Computed values

r2SCAN run on Ga vacancy with added 3 H near the interface of pseudomorphic Al0.25Ga0.75N on GaN(0001), 4.2 Å into the Al0.25Ga0.75N from interface 1, the Ga face, (0001), of GaN against Al0.25Ga0.75N (remark: one site in one model; a broken-symmetry spin state; not checked against measurements) finished: energy required to remove 3 H as free atoms, with the charge staying at +1 = 13.84 eV
HSE06 run on Ga vacancy with added 3 H near the interface of amorphous Al2O3 on β-Ga2O3(-201), depth 2.3 Å in β-Ga₂O₃ (from interface 1) (remark: one site in one model; not checked against measurements) finished: binding energy (positive if bound) relative to 3 free H atoms (Fermi level at mid-gap of β-Ga2O3) = 14.98 eV, binding energy (positive if bound) relative to 3 free H atoms (Fermi level at the CBM of β-Ga2O3) = 8.81 eV
r2SCAN run on a Si vacancy with added 3 H near the interface of pseudomorphic Si0.75Ge0.25 on Si(001), 3.4 Å into the Si from interface 1 (remark: one site in one model; a nearby site is lower; a lower state of another sort isn't counted; not checked against measurements) finished: energy required to remove 3 H as free atoms, with the charge staying at 0 = 9.18 eV, E_bind (positive = bound) referenced to 3 H atoms in vacuum, E_F = E_V of Si₀.₇₅Ge₀.₂₅ = 9.18 eV